Comparing methods with experiment: density

olivine Mn2GeO4
- calculated, r²SCAN: 4.84 g/cm³
- calculated, HSE: 4.79 g/cm³
- calculated, r2SCAN+U: 4.78 g/cm³
- experiment: 4.79 g/cm³ (α, olivine type, X-ray density)

LiLa3SiS7 (P63)
- calculated, r²SCAN: 4.15 g/cm³
- calculated, r2SCAN+rVV10: 4.21 g/cm³
- calculated, HSE: 4.19 g/cm³
- experiment: 4.218 g/cm³ (hexagonal, calculated from lattice parameters)

cubic ReO3
- calculated, GGA-PBEsol: 7.392 g/cm³
- calculated, GGA-PBE: 7.23 g/cm³
- calculated, r²SCAN: 7.396 g/cm³
- experiment: 7.424 g/cm³ (cubic, 293 K, X-ray density)
- experiment: 7.43 g/cm³
- experiment: 7.38 g/cm³ (D0_9)

Ba2SiS4 (Pnma)
- calculated, r2SCANh: 3.86 g/cm³
- calculated, r²SCAN: 3.85 g/cm³
- calculated, r2SCAN+rVV10: 3.94 g/cm³
- experiment: 3.88 g/cm³ (orthorhombic, direct density measurement)

CdAs (Pbca)
- calculated, GGA-PBEsol: 6.703 g/cm³
- calculated, r2SCAN+rVV10: 6.61 g/cm³
- calculated, r2SCAN+D4: 6.59 g/cm³
- calculated, r²SCAN: 6.49 g/cm³
- calculated, GGA-PBE: 6.285 g/cm³
- experiment: 6.63 g/cm³ (orthorhombic)

15R-SiC
- calculated, GGA-PBE: 3.171 g/cm³
- calculated, r²SCAN: 3.22 g/cm³
- calculated, HSE: 3.238 g/cm³
- calculated, GGA-PBEsol: 3.216 g/cm³
- calculated, DFT-LDA: 3.259 g/cm³
- experiment: 3.21 g/cm³ (15R)

KCoO2 (P4/nmm)
- calculated, r²SCAN: 3.81 g/cm³
- calculated, r2SCAN+rVV10: 3.87 g/cm³
- calculated, GGA-PBE: 3.68 g/cm³
- calculated, HSE: 3.75 g/cm³
- calculated, r2SCAN+U: 3.78 g/cm³
- calculated, r2SCAN+U+rVV10: 3.84 g/cm³
- experiment: 3.65 g/cm³ (tetragonal, powder, directly measured, not X-ray density)

Mg2Pb (Fm-3m)
- calculated, r2SCAN+rVV10: 5.39 g/cm³
- calculated, r²SCAN: 5.34 g/cm³
- calculated, GGA-PBE: 5.138 g/cm³
- calculated, GGA-PBEsol: 5.338 g/cm³
- experiment: 5.1 g/cm³ (antifluorite)